First-principles data

underdense amorphous InGaZnO4 of density 5.53 g/cm³, Ga atom (bonded to 4 O; 3.58 Å from the defect) at interstitial H (charge -1; as H on metal; nearest metals Zn at 1.7 Å, In at 1.9 Å, Zn at 2.9 Å, In at 2.9 Å and In at 3.4 Å)
functional: HSE06 on r2SCAN geometries
remark: such values missed their lab check; a learned potential made the glass; usually not the lowest form at this charge
quadrupole coupling C_Q of ⁷¹Ga: 5.1 MHz

Ga2O3 in the amorphous state, Ga atom (bonded to 5 O at 1.87 to 2.01 Å) (the lower in coupling of 2 such), defect-free, melt-quenched sample 2
functional: LAK on r2SCAN geometries
remark: such values missed their lab check; a learned potential made the glass
quadrupole coupling C_Q of ⁷¹Ga: 20.0 MHz